Computed values

crystal  symmetry  method  remark  result
monoclinic KLa(O2)2  C2/m  r2SCAN+rVV10  -  D_calc 4.57 g/cc; energy above the lowest-energy combination of other phases 57 meV per atom; atomisation energy per atom 4.78 eV/atom
monoclinic Ag2Hg2SiSe3S2  C2  G0W0 with spin-orbit coupling  -  calculated energy gap 1.3 eV
CsAg2VSeS3  Pna21  r2SCAN+rVV10  -  E_form -0.8 eV/atom
rhombohedral SrLa3W3ReN12  R3  DFT-r2SCAN  -  net magnetic moment μ 0.0 μB/atom
rhombohedral Zr5Cd4PbB8  R3m  DFT-r2SCAN  -  G 80 GPa; Young's modulus (Y) 196 GPa
orthorhombic Ba2Ca2LaFe5O13 (1 0 0)  Ima2  r2SCAN+U  may be polar  surface energy 1.3 J/m²
triclinic CoNi7Si8  P-1  DFT-r2SCAN  -  D_calc 6.08 g/cc; energy above the lowest-energy combination of other phases 2 meV per atom; atomisation energy per atom 5.14 eV/atom; electronic DOS g(EF) 0.24 per eV per atom
orthorhombic CsTi21AlSn6Bi4  Amm2  r2SCAN+rVV10  -  G 22 GPa; Young's modulus (Y) 58 GPa